When HfRh2Zn (Immm) is calculated with r2SCAN meta-GGA, the volume is 15.1 Å³ per atom.

When InAl2NSb2 (Cm) is calculated with HISS, the volume is 22.8 Å³ per atom.

We ran vdW-DF2 on HfIrGa (F-43m) and found that its volume is 21.1 Å³ per atom.

When MgBeZn2S4 (No. 160) is calculated with r2SCAN meta-GGA, the volume is 19.0 Å³ per atom.